homogeneous gas-phase addition reaction Nb((CH$_{3}$)$_{3}$CN)(N(CH$_{3}$)$_{2}$)3 + BCl$_{3}$ → Nb(BCl$_{2}$NC(CH$_{3}$)$_{3}$)(N(CH$_{3}$)$_{2}$)3Cl; ωB97X-D3(BJ) (remark: a species has a lower, rearranged form); Nb Hirshfeld charge (product) 0.81 e; B Hirshfeld charge (product) 0.14 e